Computed values

We ran r²SCAN on the (11-21) surface of Hf-Co-Ga compound HfCoGa in P-62m and found that its E_ads(H) from r2SCAN is -1.11 eV, its DFT-r2SCAN CH3 adsorption energy is -0.37 eV and its difference in adsorption energy (H minus CH3) at the r2SCAN level is -0.73 eV.
We ran r²SCAN on the (114) surface of UPd5Al2 in I4/mmm and found that its E_ads(H) from r2SCAN is -0.67 eV, its DFT-r2SCAN CO adsorption energy is -1.437 eV and its difference in adsorption energy (H minus CO) at the r2SCAN level is 0.77 eV.
When the (001) surface of Ta-In compound Ta3In in P4/mmm is calculated with r²SCAN, the E_ads(H) from r2SCAN is -0.64 eV.
When the (102) surface of CoNiPt2 in P4/mmm is calculated with r²SCAN, the E_ads(H) from r2SCAN is -0.54 eV, the E_ads(S) from r2SCAN is -1.80 eV and the r²SCAN adsorption energy difference ΔE_H* − ΔE_S* is 1.25 eV.
When the (10-11) surface of TmZnAlGe2 (thulium zinc aluminum germanide) in P3m1 (slab: large) is calculated with r²SCAN, the E_ads(H) from r2SCAN is -0.182 eV.
When the (111) surface of GdRu2B2 (gadolinium ruthenium boride) in Fddd (slab: large) is calculated with r²SCAN, the E_ads(H) from r2SCAN is -0.98 eV, the DFT-r2SCAN CO adsorption energy is -2.725 eV and the difference in adsorption energy (H minus CO) at the r2SCAN level is 1.74 eV.
We ran r²SCAN on the (116) surface of Hf-Ga compound HfGa2 in I41/amd and found that its E_ads(H) from r2SCAN is -0.57 eV, its E_ads(N) from r2SCAN is -1.59 eV and its r²SCAN adsorption energy difference ΔE_H* − ΔE_N* is 1.02 eV.
We ran r²SCAN on the (010) surface of SrIr in Cmcm and found that its E_ads(H) from r2SCAN is -0.77 eV, its DFT-r2SCAN CH3 adsorption energy is 0.37 eV and its difference in adsorption energy (H minus CH3) at the r2SCAN level is -1.14 eV.
We ran r²SCAN on the (100) surface of Sr-Ni-Sn compound SrNiSn3 in I4mm and found that its E_ads(H) from r2SCAN is -0.197 eV, its DFT-r2SCAN CO adsorption energy is -1.53 eV and its difference in adsorption energy (H minus CO) at the r2SCAN level is 1.33 eV.
When the (111) surface of Mn-Ni compound MnNi7 in Fm-3m is calculated with r²SCAN, the E_ads(H) from r2SCAN is -0.66 eV, the E_ads(Cl) from r2SCAN is -1.61 eV and the r²SCAN adsorption energy difference ΔE_H* − ΔE_Cl* is 0.95 eV.
When the (110) surface of VMnCoGa in F-43m is calculated with r²SCAN, the E_ads(H) from r2SCAN is -0.82 eV, the E_ads(O) from r2SCAN is -1.90 eV and the r²SCAN adsorption energy difference ΔE_H* − ΔE_O* is 1.07 eV.
We ran r²SCAN on the (111) surface of Sr2Cu3O5 (strontium copper oxide) in Cmmm and found that its E_ads(H) from r2SCAN is -1.89 eV.
When the (10-14) surface of Fe-Co-Ga compound Fe2Co3Ga in P-3m1 is calculated with r²SCAN, the E_ads(H) from r2SCAN is -0.72 eV, the E_ads(N) from r2SCAN is -0.81 eV and the r²SCAN adsorption energy difference ΔE_H* − ΔE_N* is 0.09 eV.
We ran r²SCAN on the (101) surface of Fe-Al compound FeAl in P4/mmm and found that its E_ads(H) from r2SCAN is -0.57 eV, its DFT-r2SCAN CH3 adsorption energy is 0.48 eV and its difference in adsorption energy (H minus CH3) at the r2SCAN level is -1.05 eV.
When the (211) surface of Nb3Ge2 in P4/mbm (slab: large) is calculated with r²SCAN, the E_ads(H) from r2SCAN is -1.128 eV.
When the (10-11) surface of La-Au compound La2Au17 in R-3m is calculated with r²SCAN, the E_ads(H) from r2SCAN is 0.035 eV, the DFT-r2SCAN CO adsorption energy is -0.65 eV and the difference in adsorption energy (H minus CO) at the r2SCAN level is 0.68 eV.
We ran r²SCAN on Ti3ZnN (titanium zinc nitride) in Cmcm (remark: −1.17 eV on another face) and found that its E_ads(H) from r2SCAN is -0.804 eV.
When the (100) surface of Zr5RuSb2 (zirconium ruthenium antimonide) in I4/mcm is calculated with r²SCAN, the E_ads(H) from r2SCAN is -1.09 eV.
We ran r²SCAN on the (10-10) surface of NiAs-type TiSe in P63/mmc and found that its E_ads(H) from r2SCAN is -0.49 eV, its E_ads(S) from r2SCAN is -2.13 eV and its r²SCAN adsorption energy difference ΔE_H* − ΔE_S* is 1.64 eV.
We ran r²SCAN on the (001) surface of Zr-Co-Ni compound Zr5Co4Ni in P4/mmm and found that its E_ads(H) from r2SCAN is -0.83 eV, its E_ads(S) from r2SCAN is -4.09 eV and its r²SCAN adsorption energy difference ΔE_H* − ΔE_S* is 3.26 eV.
We ran r²SCAN on the (001) surface of ThFe2Al in Pmma and found that its E_ads(H) from r2SCAN is -0.773 eV, its DFT-r2SCAN CO adsorption energy is -1.94 eV and its difference in adsorption energy (H minus CO) at the r2SCAN level is 1.17 eV.
We ran r²SCAN on the (111) surface of ZrNiBC in P4/nmm and found that its E_ads(H) from r2SCAN is -0.74 eV, its E_ads(Cl) from r2SCAN is -1.89 eV and its r²SCAN adsorption energy difference ΔE_H* − ΔE_Cl* is 1.14 eV.
When the (010) surface of Zr3BeO in Cmcm is calculated with r²SCAN, the E_ads(H) from r2SCAN is -1.18 eV.
We ran r²SCAN on the (11-20) surface of Dy-Cu-Ga compound Dy2Cu12Ga5 in R-3m and found that its E_ads(H) from r2SCAN is -1.046 eV, its DFT-r2SCAN CO adsorption energy is -2.10 eV and its difference in adsorption energy (H minus CO) at the r2SCAN level is 1.06 eV.
We ran r²SCAN on the (20-21) surface of La-Co-Ga compound LaCo3Ga2 in P6/mmm and found that its E_ads(H) from r2SCAN is -0.87 eV, its E_ads(N) from r2SCAN is -1.24 eV and its r²SCAN adsorption energy difference ΔE_H* − ΔE_N* is 0.37 eV.
When the (111) surface of Pd6Hg2B (palladium mercury boride) in Fm-3m is calculated with r²SCAN, the E_ads(H) from r2SCAN is -0.68 eV, the E_ads(O) from r2SCAN is 1.64 eV and the r²SCAN adsorption energy difference ΔE_H* − ΔE_O* is -2.32 eV.
When the (100) surface of MnCo3Ga2 in P4/nmm (slab: large) is calculated with r²SCAN, the E_ads(H) from r2SCAN is -0.95 eV, the E_ads(S) from r2SCAN is -2.50 eV and the r²SCAN adsorption energy difference ΔE_H* − ΔE_S* is 1.55 eV.
When the (0001) surface of Zr4GaC3 (zirconium gallium carbide) in P63/mmc is calculated with r²SCAN, the E_ads(H) from r2SCAN is -1.46 eV.
We ran r²SCAN on the (101) surface of La-Au compound LaAu in Pnma (slab: large) and found that its E_ads(H) from r2SCAN is -0.422 eV.
We ran r²SCAN on the (001) surface of Ti5Zn2Al in P4/mmm (slab: large) and found that its E_ads(H) from r2SCAN is -1.066 eV.
We ran r²SCAN on the (001) surface of CuFeSe2 (copper iron selenide) in P-42m (slab: large) and found that its E_ads(H) from r2SCAN is 0.55 eV.
When the (010) surface of Ti10O13 (titanium oxide) in C2/m is calculated with r²SCAN, the E_ads(H) from r2SCAN is -0.228 eV.